Sr2AuAg3Al4 in P-4m2, neutral He interstitial defect (He_i), 30-atom simulation cell by r2SCAN -> largest shift of a host atom 0.171 Å
MgPb2SnTe4 in P2/m, neutral Li interstitial defect (Li_i), 32-atom simulation cell by r2SCAN -> largest shift of a host atom 0.350 Å
TaNb3Co6Cu2 in Cm, neutral O interstitial defect (O_i), 36-atom simulation cell by r2SCAN -> largest shift of a host atom 0.358 Å
La2NiZnO6 in C2/m, neutral H interstitial defect (H_i), 40-atom simulation cell by r2SCAN -> largest shift of a host atom 0.470 Å
Y2ScInN4 in Pmm2, neutral In interstitial, 32-atom cell by r2SCAN -> largest shift of a host atom 1.680 Å
LuPt2Si2 in P4/nmm, neutral native Lu interstitial (Lu_i), 30-atom simulation cell by r2SCAN -> largest shift of a host atom 2.465 Å
Zn3Al2Sn3N8 in Pm, neutral native Zn interstitial (Zn_i), 32-atom simulation cell by r2SCAN -> largest shift of a host atom 2.834 Å
V5Co in Cmmm, neutral C interstitial defect (C_i), 36-atom simulation cell by r2SCAN -> largest shift of a host atom 0.356 Å
Ti4C2AsSe in P-6m2, neutral native Se interstitial (Se_i), 32-atom simulation cell by r2SCAN -> largest shift of a host atom 3.109 Å
BaCaN4 in C2, neutral native Ca interstitial (Ca_i), 24-atom simulation cell by r2SCAN -> largest shift of a host atom 0.731 Å
TiIrP in Pnma, neutral O interstitial defect (O_i), 24-atom simulation cell by r2SCAN -> largest shift of a host atom 0.276 Å
In2GaSb3 in Cm, neutral native Sb interstitial (Sb_i), 30-atom simulation cell by r2SCAN -> largest shift of a host atom 1.532 Å
BaCu2GaS4 in I-42m, neutral C interstitial, 32-atom cell by r2SCAN -> largest shift of a host atom 0.779 Å
high-pressure Ama2 LiBH4, neutral Cu interstitial defect (Cu_i), 48-atom simulation cell by PBEsol -> largest shift of a host atom 2.651 Å
Ti6N5 in C2/m, neutral native N interstitial (N_i), 33-atom simulation cell by r2SCAN -> largest shift of a host atom 0.076 Å
Sr2MgAg4Ga3 in P-4m2, neutral native Ga interstitial (Ga_i), 30-atom simulation cell by r2SCAN -> largest shift of a host atom 1.607 Å
Gd3FeAlS7 in P63, neutral S vacancy (site 3 of 3), 24-atom cell by PBEsol -> largest shift of a host atom 0.260 Å
CdSnS2 in P4/mmm, neutral Cd interstitial, 32-atom cell by r2SCAN+rVV10 -> largest shift of a host atom 0.606 Å
SrRh4Ga6 in P-6m2, neutral native Sr interstitial (Sr_i), 33-atom simulation cell by PBEsol -> largest shift of a host atom 1.232 Å
Ba8RhAu2Cu in P2/m, neutral native Cu interstitial (Cu_i), 24-atom simulation cell by r2SCAN -> largest shift of a host atom 0.554 Å
Ta3Mo2 in I4/mmm, neutral H interstitial defect (H_i), 25-atom simulation cell by r2SCAN -> largest shift of a host atom 0.054 Å
CaLa2RuO6 in P21/c, neutral La interstitial, 40-atom cell by r2SCAN -> largest shift of a host atom 0.789 Å
Sc5Ir3 in P6_3/mcm, neutral O interstitial defect (O_i), 32-atom simulation cell by r2SCAN -> largest shift of a host atom 0.211 Å
RuWO5 in Pmma, neutral F interstitial defect (F_i), 28-atom simulation cell by r2SCAN -> largest shift of a host atom 0.385 Å
SrCa3Mg4 in P4/mmm, neutral Sr-on-Mg antisite, 32-atom cell by r2SCAN -> largest shift of a host atom 0.199 Å
Ca2OsInO6 in P21/c, neutral O vacancy (next to 1 Os), 40-atom cell by r2SCAN (remark: not the ground state) -> largest shift of a host atom 0.597 Å
Fe3Co7Pd2 in Pmmm, neutral H interstitial defect (H_i), 36-atom simulation cell by r2SCAN -> largest shift of a host atom 0.058 Å
CoPtNi2 in I-4m2, neutral N interstitial, 32-atom cell by r2SCAN -> largest shift of a host atom 0.172 Å
PdCu4Sb in F-43m, neutral N interstitial defect (N_i), 24-atom simulation cell by r2SCAN -> largest shift of a host atom 0.430 Å
In3Al3N4P2 in P1, neutral vacancy on the N sublattice (V_N) (next to 1 Al), 24-atom simulation cell by r2SCAN -> largest shift of a host atom 0.144 Å
RbHgTlCl6 in P312, neutral Tl interstitial, 27-atom cell by r2SCAN -> largest shift of a host atom 0.316 Å
NiAs-type AlP in P63/mmc, neutral P interstitial, 48-atom cell by r2SCAN -> largest shift of a host atom 1.232 Å